Computed values

With PBEsol+DMFT, we obtain for the (10-10) surface of Fe6Ge2P (space group P-62m) (5.5 Å film) a largest lasting moment of a d shell in the paramagnet of 2.320 μB and a largest instantaneous moment of a d shell of 2.597 μB.
Calculations on a (1 0 1)-oriented NiAuSn4 surface (space group P4/mmm) (7.4 Å slab) with PBEsol yield a surface energy of 0.53 J/m².
Calculations on a neutral C vacancy (next to 3 Al and 3 Zr) in Al4HfZr2C6 (space group R-3m) (52-atom supercell, elemental reference states) with HSE06 (remark: doubtful: it includes the strain energy of another functional's geometry) yield a formation energy of 0.82 eV.
Calculations on a (0001)-oriented Pt2AuAg3 surface (space group P-3m1) (21.2 Å slab) with vdW-DF-cx (remark: doubtful: it includes the strain energy of another functional's geometry) yield a surface energy of 1.47 J/m².
With HSE06, we obtain for a (1 0 0)-oriented La3Cu2Zn7 surface (space group C2/m) (13.2 Å slab) (remark: doubtful: it includes the strain energy of another functional's geometry) a surface energy of 0.90 J/m².
With HSE06, we obtain for Rh3CoNi3Al7 (space group P1) a density of states within about 0.4 eV of the Fermi level of 0.349 states/eV per atom.
Calculations on a (1 0 0)-oriented FeIr2Rh surface (space group I4/mmm) (5.7 Å slab) with HSE03 yield a density of states within about 0.2 eV of the Fermi level of 0.840 states/eV per atom, a spin polarisation near the Fermi level of 2.38 % and a largest spin moment on one atom of 3.667 μB.
With HSE06, we obtain for a (1 0 0)-oriented Y2Cr2CSi2 surface (space group C2/m) (8.5 Å slab) a magnetic moment of 0.98 μB per atom.